DFT results

With r2SCAN, we obtain for a (20-21)-oriented surface of hexagonal CoTe (cobalt monotelluride) in P6_3/mmc a surface energy of 0.56 J/m².

Calculations on rhombohedral InMoS2 in R-3m (spin-orbit: if heavy) with phonons alone in r2SCAN, at 300 K yield a phonon-limited resistivity at 300 K in r2SCAN, with any correction for spin-orbit coupling of 69.47 μΩ cm and a mean free path of electrons at 300 K in r2SCAN, with any correction for spin-orbit coupling of 3.4 nm.

With AMSET without the carriers' screening of phonons (r2SCAN's bands fitted to HSE06's, with spin-orbit coupling), we obtain for monoclinic AuZn2InSb8 in P2_1 (temperature: 600, bands: hse06, carriers: holes, doping: 19) a rate at which polar phonons scatter holes in the pure crystal at 600 K of 14.3 per ps and a Seebeck coefficient with 10¹⁹ holes per cm³ at 600 K by AMSET of 315 μV/K.

Calculations on rhombohedral MgPtSi6 in R-3 with r2SCAN yield a volume of 16.8 Å³ per atom.

Calculations on hexagonal Cs2LiBi in P6_3/mmc (temperature: 600, bands: hse06, carriers: holes, doping: 19) with strained cells' stresses (r2SCAN+rVV10) yield a longitudinal modulus, as AMSET was given it of 20 GPa.

Calculations on Y2ScCS2 in P63/mmc with PBEsol yield a shear modulus of 72 GPa and a Young's modulus of 177 GPa.

Calculations on tetragonal AuCl (aurous chloride) in P4_2/ncm with r2SCAN with the gap of HSE06, with independent particles yield a film's extinction coefficient k at 193 nm of 1.41 and a film's refractive index n at 193 nm of 1.90.

With r2SCAN+rVV10, we obtain for orthorhombic ZrI3 (zirconium(III) iodide) in Pmmn a formation energy of -1.11 eV per atom. Experiment gives ZrI3 (phase not stated) a formation enthalpy of -397.48 kJ/mol (298 K).